Simulation summary

Formula & Symmetry & System & Theory & Remark & Electron affinity [eV] \\
\hline
ZrSn2S2Se4 & Cm & two-dimensional crystal, number of layers: 1 & HLE17 & doubtful & 6.9 \\
YZnAsO (11-20) surface & R-3m & 9.8 Å thin film & SOGGA & - & 3.1 \\
Cd4HgSeTe4 (100) surface & Imm2 & 4.5 Å thin film & HSEsol & - & 3.4 \\
Tl3AsSe3 & R3m & (11-20) surface, 14.7 Å film & GGA-PBEsol & - & 3.8 \\
RbAuBr4 (001) surface & P21/c & 17.5 Å thin film & sX-LDA & - & 5.6 \\
Cs2IrFCl5 (100) surface & I4mm & 3.6 Å thin film & HSE03 & doubtful: this k-mesh is coarse for a metal & 5.2 \\
CdSn2S3 & Imm2 & two-dimensional crystal, 2L & r2SCAN+rVV10 & - & 3.6 \\
GaInAs2 (110) surface & Pmc21 & 7.2 Å thin film & optB88-vdW & - & 4.0 \\